Computed values

- Y$_2$SeSCl$_2$ (#25): MACE-MPA-0+D3(BJ) (machine-learned potential) volume 27.3 Å³/atom